{"compound": "BaMg₂ZnSi", "space_group": "I4mm", "method": "DFT-r2SCAN", "formation energy from the elements [eV per atom]": -0.30}
{"compound": "LaAgAl₄", "space_group": "C2/m", "method": "DFT-r2SCAN", "aluminum 3p occupation number per atom": 2.2, "centre of gravity of the occupied Al 3p states with respect to the Fermi energy [eV]": -3.42}
{"compound": "K₃CmBr₆", "space_group": "P2₁/c", "method": "r²SCAN+rVV10", "formation energy from the elements [eV per atom]": -2.02}
{"compound": "Cs₃NaHg₂F₉", "space_group": "P3̄m1", "method": "DFT-r2SCAN", "m(Hg) [Bohr magnetons]": 0.17}
{"compound": "Na₃AlBi₂", "space_group": "Ibam", "method": "r²SCAN+rVV10", "electron DOS mass mde [m0]": 0.91, "conduction-band effective DOS at room temperature [cm⁻³]": 2.2e+19, "CB1–CB2 separation [eV]": 0.44, "effective mass (holes) [m0]": 0.50, "density-of-states mass md* for holes [m0]": 0.79, "effective valence band density of states (300 K) [cm⁻³]": 1.8e+19}
{"compound": "SnP₂", "space_group": "Cmmm", "method": "DFT-r2SCAN", "DOS at the Fermi level (SOC included) [per eV per atom]": 0.35}
{"compound": "K₃Na₂TlCl₆", "space_group": "C2/m", "method": "r²SCAN+rVV10 shifted to the HSE06 gap", "absorption threshold for vertical transitions at α = 1 μm⁻¹ [eV]": 5.03, "calculated blueshift of the absorption onset from the bandgap [eV]": 0.04, "absorption threshold for vertical transitions at α = 10 μm⁻¹ [eV]": 5.40, "direct-transition absorption coefficient α(589 nm) [per μm]": 0.00, "ideal solar conversion efficiency of a 0.5 micron thick PV cell without phonon-assisted absorption [%]": 0.0}
{"compound": "pyrochlore cadmium pyrotantalate", "method": "DFT-r2SCAN", "elastic constant C11 [GPa]": 290, "elastic constant C12 [GPa]": 117, "elastic constant C44 [GPa]": 99.2}